First-principles data

compound & symmetry & system & method & shortest C-Al distance [Å] & shortest C-Ru distance [Å] & distance of C from the nearest ideal Al site [Å] \\
\hline
Ru2Al3 & I4/mmm & interstitial C, most stable site, C next to 2 Al and 4 Ru & r2SCAN & 1.96 & 2.07 & 1.54 \\